Q: What does r2SCAN-D4//ωB97X-D3(BJ) give for GeH2(AsH3) → GeH(AsH3) + H (gas phase) (remark: not checked against measurements)?
A: The 0 K bond dissociation energy is 2.84 eV.

Q: What does B2GP-PLYP-D3(BJ)//ωB97X-D3(BJ) give for the gas-phase dissociative electron attachment e⁻ + Hf(NH2)2(NMe2) → Hf(NH2)2⁻ + NMe2 (remark: not checked against measurements)?
A: The thermodynamic threshold (T = 0 K) is 3.78 eV.

Task: estimate the optB86b-vdW on r2SCAN geometries result for Co on Ni's site in NiSi [Pnma] (remark: not checked against measurements).
Answer: defect formation energy of dissolved Co, chemical potentials fixed by bulk Co and bulk Ni -0.22 eV

Q: What does r2SCAN+rVV10//rev-vdW-DF2 give for adsorbed SiCl2I2 on Si–Ti-terminated C54-TiSi2(131) (lattice constants ordered a < b < c) (remark: the same calculation in rev-vdW-DF2 missed its lab check; an adsorbate has partly split; some starts fell apart, so it may be short-lived)?
A: The adsorption energy, with more negative values meaning stronger binding is -2.53 eV and the formation energy relative to HCl(g), SiH4(g), HI(g) and H2(g) is -5.51 eV.

Q: What does r2SCAN+rVV10//rev-vdW-DF2 give for the reaction (MeCp)* + O* → cyclo[C(CH2)CHCHCHCH]* + OH* on Rh(111) (remark: not checked against measurements; the slab's lower magnetic state isn't used)?
A: The ΔE of reaction with adsorbates at infinite separation is -0.23 eV.

Task: estimate the DFT-HSE06 result for a vacant arsenic site adjacent to a vacant gallium site in gallium(III) arsenide (charge +1, spin 1/2, about Cs symmetry, nucleus: Ga with 4 As at 2.45 to 2.47 Å, 2.45 Å from the atom with the most spin) (remark: sensitive to the k-mesh; the isotropic part lacks core polarization).
Answer: ⁶⁹Ga principal hyperfine coupling constant (smallest in magnitude) -47.4 MHz, ⁶⁹Ga principal hyperfine coupling constant (second largest in magnitude) -54.3 MHz and ⁶⁹Ga principal hyperfine coupling constant (largest in magnitude) -58.1 MHz

Task: estimate the rev-vdW-DF2 result for the reaction Mo(OH)* + H* → Mo* + H2O* on Mo/Si-terminated tetragonal MoSi2(110) (remark: this method puts whole depositions too far uphill).
Answer: ΔE of reaction with adsorbates at infinite separation 1.00 eV

Task: estimate the DFT-r2SCAN result for aluminum diffusing by the vacancy mechanism in trigonal divanadium nitride [P-31m] (on the V sublattice, in a pair with one V vacancy) (remark: this method missed its lab check).
Answer: E_a for diffusion at constant c_v 2.48 eV

Q: What does PBE0-D3(BJ)/SMD//B3LYP-D4 give for water-induced Si–H scission in the Si model cluster SiH2(SiH3)-H under aqueous conditions (direct reaction in pure water with 3 more waters included explicitly, no intermediate adduct) (remark: this method missed its lab check; the change with temperature is unreliable)?
A: The log10(k_Eyring/s⁻¹) per bond at 80 °C in pure water is -6.1 and the log10(k_Eyring/s⁻¹) per bond at 160 °C in pure water is -4.2.

Task: estimate the LDA on r2SCAN+rVV10 geometries result for a free-standing ZrO2 slab (parent phase: polar orthorhombic Pca21, orientation: (101), cation layers: 8) (ε_biaxial = +1.5%, bare slab, polar axis ∥ [001]) (remark: not checked against measurements; includes the effect of the field from its faces' net charge; it may have no barrier to the lower form; only metastable).
Answer: surface excess energy per unit area, averaged over both sides and referenced to the equally strained crystal 1.928 J/m² and relative energy (unstrained monoclinic P21/c bulk taken as zero) 652.1 meV per cation

Task: estimate the PBEsol on r2SCAN+rVV10 geometries result for tetragonal-phase (P4mm) BaTiO3(001) with RuO2-terminated SrRuO3(001) top and bottom contacts shorted together (17 cation planes thick, ending in BaO, cubic perovskite SrRuO3 strained to fit the film, abrupt single-domain model, with Sr in place of all the outermost cations at its top interface) (remark: not checked against measurements; sensitive to spin; a band edge may be pinned at the Fermi level; such voltages were far off in lab checks, mostly with the wrong sign).
Answer: built-in potential at zero displacement field (top minus bottom electron barrier) 0.06 V

Task: estimate the PBEsol ΔSCF on r2SCAN+rVV10 geometries result for a surface Si atom (bonded to 4 Co and 3 Si, and to Mo of the adsorbate; 1.5 Å below the adsorbate-free surface's top heavy atom) beside intact adsorbed MoO2Cl2 on bare CoSi2(111), ending in a Si-Co-Si trilayer (coverage 0.91 per nm²) (remark: its lab check passed, but had no case like this; partly dissociated, with a bond stretched by over 18%).
Answer: Fermi-referenced Si 2p3/2 XPS binding energy calibrated to a single measured peak 99.63 eV and Si 2p3/2 binding energy shift relative to the substrate peak 0.06 eV

Task: estimate the r2SCAN + T-matrix and Boltzmann transport result for substitutional silicon on the boron site in c-boron arsenide (charge +1, defect conc. 1E20 cm-3, w/o free-carrier scattering) (remark: this method missed its lab check on dopants that give free carriers).
Answer: κ_L (300 K, defect mass perturbation only) 852 W/mK and κ_lat at room temperature with the defect modeled as a pure force-constant perturbation 330 W/mK

Task: estimate the HISS result for O-deficient site (V_O) with added H close to the a-HfO2/a-InGa3Zn2O8 interface (0.1 Å into the a-HfO2 from interface 2) (remark: one site in one model; shallow levels aren't counted; the passivant doesn't stay bonded at the defect; a nearby site is lower; a lower state of another sort isn't counted).
Answer: stable defect charge at E_F − E_V = 0, with E_V that of a-InGa3Zn2O8 3 e and stable defect charge for the Fermi level at the bottom of the conduction band of amorphous InGa3Zn2O8 1 e

Q: What does DD-PBE0 on HSE06 geometries give for interstitial carbon in 4H-silicon carbide (4H polytype, charge +1, spin 1/2, about C1 symmetry, nucleus: C with 4 Si at 1.84 to 1.89 Å, 2.79 Å from the atom with the most spin)?
A: The A_iso(¹³C) is 20.7 MHz, the ¹³C anisotropic hyperfine parameter b (A∥ = a + 2b) is 3.76 MHz and the atomic spin population (Voronoi partitioning) is 0.036 electrons.

Task: estimate the rev-vdW-DF2 result for ScCl3 on Al/Sc-terminated Al3Sc(111) with 10.3 preadsorbed Sc atoms per nm² (simulation cell of 1.16 nm² in the surface plane) (remark: it may split as it lands).
Answer: adsorbate net charge from Bader charge analysis -1.10 e, change in surface work function after adsorption 0.37 eV and highest-frequency harmonic mode of the adsorbate 286 1/cm